DFT results

| formula | space group | system | theory | remark | result |
|---|---|---|---|---|---|
| 3R-MoSe2 | R3m | sheet, 2 layers | LDA+SOC | doubtful | electron affinity χ 4.2 eV |
| ordered Ge0.5Si0.5O2(100) slab | Pmn21 | 8.4 Å thick film | PBEsol | - | ionization potential 6.9 eV |